{"formula": "diamond cubic elemental silicon", "case": "pair made of a Sb substitutional and interstitial N (Sb_Si–N_i), charge +1, spin 1/2, about Cs symmetry, nucleus: Si with 1 N at 1.73 Å and 2 Si at 2.29 Å, with the most spin", "xc": "PBEsol on HSE06 geometries", "remark": "sensitive to the k-mesh", "Voronoi atomic spin population ρ [electrons]": 0.278}
{"formula": "β-trisilicon tetranitride", "sg": "P63/m", "case": "nitrogen–silicon divacancy (V_N–V_Si), charge 0, spin 1/2, on the N site with 3 Si at a mean 1.73 Å, about Cs symmetry, nucleus: Si with 4 N at 1.63 to 1.77 Å, 4.28 Å from the atom with the most spin, mean of 2 alike", "xc": "PBEsol on HSE06 geometries", "Voronoi atomic spin population ρ [electrons]": 0.004}
{"formula": "alpha-quartz silicon(IV) oxide", "case": "interstitial Ag (Ag_i), charge 0, spin 1/2, about C2 symmetry, nucleus: Si with 4 O at 1.63 to 1.71 Å and 1 Ag at 2.46 Å, 2.46 Å from the atom with the most spin", "xc": "PBEsol on HSE06 geometries", "remark": "this charge is never the stable one", "Voronoi atomic spin population ρ [electrons]": 0.141}
{"formula": "4H-SiC", "sg": "P63mc", "case": "Cr on Si's site, 4H polytype, charge +1, spin 1/2, on the hexagonal site of Si, about C1 symmetry, nucleus: Si with 4 C at 1.87 to 1.91 Å, 3.11 Å from the atom with the most spin", "xc": "DD-PBE0 on HSE06 geometries", "Voronoi atomic spin population ρ [electrons]": 0.011}
{"formula": "orthorhombic disilicon dinitride oxide", "sg": "Cmc21", "case": "pair made of antisite O on the N sublattice and a N-site vacancy (O_N–V_N), charge -1, spin 1/2, about C1 symmetry, nucleus: Si with 1 O at 1.68 Å, 2 N at 1.76 to 1.80 Å and 1 Si at 2.36 Å, 2.36 Å from the atom with the most spin", "xc": "r2SCAN on HSE06 geometries", "Voronoi atomic spin population ρ [electrons]": 0.204}
{"formula": "monoclinic HfO2", "sg": "P21/c", "case": "La on Hf's site next to a vacancy of O, charge -2, spin 1/2, on the O site with 3 Hf at a mean 2.08 Å, about C1 symmetry, nucleus: La with 7 O at 2.25 to 3.15 Å, part of the defect, 3.49 Å from the atom with the most spin", "xc": "PBEsol on HSE06 geometries", "Voronoi atomic spin population ρ [electrons]": 0.040}
{"formula": "monoclinic hafnium zirconate", "sg": "Pc", "case": "Al atom occupying a Hf lattice site (Al_Hf), polar orthorhombic phase, Hf and Zr in alternate (001) planes, charge +1, spin 1, about C1 symmetry, nucleus: Hf with 7 O at 2.02 to 2.23 Å, 3.73 Å from the atom with the most spin", "xc": "PBEsol on HSE06 geometries", "remark": "a lower, rearranged state exists", "Voronoi atomic spin population ρ [electrons]": -0.011}
{"formula": "hafnon (hafnium(IV) silicate)", "case": "Hf-site vacancy (V_Hf), charge +1, spin 1/2, about C1 symmetry, nucleus: Si with 4 O at 1.60 to 1.70 Å, 1.7 Å from the atom with the most spin", "xc": "r2SCAN on HSE06 geometries", "remark": "the state is in doubt", "Voronoi atomic spin population ρ [electrons]": -0.010}